DFT results

compound & case & functional & remark & result \\
\hline
(0001) face of bare cobalt & ordered monolayer of the carboxylic acid C7H5F9O2 (R-COOH → RCOO* + ½ H2, R = 1H,1H,2H,2H-perfluorohexyl), 3.81 molecules per nm², 2 per cell & rev-vdW-DF2 & this kind of calculation missed its lab check; such changes were mostly too negative & change in work function on coating 0.57 eV \\
bare SnO$_2$(110) in the rutile structure & ordered monolayer of the phosphonic acid C8H19O3P (R-PO(OH)2 → RPO3H* + H*, R = octyl, H* on a surface anion), 4.66 molecules per nm², 2 per cell & optB88-vdW on rev-vdW-DF2 geometries & this kind of calculation missed its lab check; sensitive to the slab's thickness; such changes were mostly too negative; not every molecule is bonded to the surface; a proton has passed between the heads, so the equation gives their average form & change in work function on coating (the step in the vacuum level, with no band bending) -1.59 eV \\
adsorbate-free anatase TiO$_2$(101) & ordered monolayer of the carboxylic acid C13H23F3O2 (R-COOH → RCOO* + H*, R = 12,12,12-trifluorododecyl, H* on a surface anion), 2.58 molecules per nm², 1 per cell & rev-vdW-DF2 & this kind of calculation missed its lab check; such changes were mostly too negative & change in work function on coating (the step in the vacuum level, with no band bending) -0.90 eV \\
bare NiAl(110) & ordered monolayer of the thiol C12H10S (R-SH → RS* + ½ H2, R = biphenyl-4-yl), 3.46 molecules per nm², 2 per cell & BEEF-vdW on rev-vdW-DF2 geometries & this kind of calculation missed its lab check; such changes were mostly too negative & change in work function on coating -1.10 eV \\